zinc blende SiSn was studied in DFT (r2SCAN), where its crystallographic density D_x equals 4.475 g/cm3, its average distance from each atom to its closest neighbor equals 2.606 angstrom, its a equals 6.017 angstrom and its smallest separation between any tin atom and another atom equals 2.606 angstrom.